First-principles data

r2SCAN predicts that BaAu4 (I4/mmm) has a colour CIELAB (L*) of 75, a colour CIELAB (a*) of 4, a colour CIELAB (b*) of 8 and a colour CIELAB (C*) of 9.
r2SCAN+rVV10 predicts that PbEu2SnTe4 (P4/mmm) has an electron density of states mass of 0.64 m_e, an effective density of conduction states at 300 K of 1.3e+19 per cm³, a distance to the next conduction band of its spin of 0.01 eV, a hole mass of 7.4 m_e, a hole density of states mass of 7.8 m_e and an effective density of valence states at 300 K of 5.5e+20 per cm³.
r2SCAN+rVV10 predicts that rubidium cadmium gold sulfide (RbCdAuS2) (Pcca, No. 54) has an electron density of states mass of 0.65 m_e, an effective density of conduction states at 300 K of 1.3e+19 per cm³, a distance to the next conduction band of 0.12 eV, a hole mass of 0.94 m_e, a hole density of states mass of 1.0 m_e and an effective density of valence states at 300 K of 2.6e+19 per cm³.
r2SCAN predicts that NbMoRu intermetallic (P4/nmm, No. 129) has a volume of 15.9 Å³/atom.
HSE06 gives C8H16CuN8Pt (P-1, No. 2) a computed band gap of 3.94 eV.
r2SCAN+rVV10 gives cesium potassium lithium bromide (CsKLiBr3) (Cmcm, No. 63) a mean Bader charge (Cs) of 0.85 e, a mean Bader charge (K) of 0.83 e, a mean Bader charge (Li) of 0.90 e and a mean Bader charge (Br) of -0.86 e.
r2SCAN with spin–orbit coupling gives LiSbTe3O12 (P2, No. 3) a valence spin splitting of 0.00 meV and a conduction spin splitting of 0.00 meV.
r2SCAN+rVV10 predicts that SrIn2SnBi2 intermetallic (Pmc21, No. 26) has a states at Fermi level with spin-orbit coupling of 0.31 per eV per atom.
r2SCAN gives Rb3Ga(IO3)6 (P-1) a mean Bader charge (Rb) of 0.89 e, a mean Bader charge (Ga) of 2.09 e, a mean Bader charge (I) of 2.70 e and a mean Bader charge (O) of -1.16 e.
r2SCAN predicts that titanium palladium nitride (Ti4PdN2) (Cmcm, No. 63) has a width of hyperbolic range of 0.00 eV and a mean interband ε2 from 800 to 2500 nm of 39.
r2SCAN with spin–orbit coupling gives PbTlI2Br (Cmcm, No. 63) a valence spin splitting of 0.00 meV, a valence spin splitting coefficient α of 0.00 eV Å, a conduction spin splitting of 0.00 meV and a conduction spin splitting coefficient α of 0.00 eV Å.
r2SCAN gives Fe4MnSiB2 (I4/mcm, No. 140) a mean Bader basin volume (Mn) of 8.9 Å³, a mean Bader basin volume (Fe) of 10.3 Å³, a mean Bader basin volume (Si) of 12.6 Å³ and a mean Bader basin volume (B) of 8.2 Å³.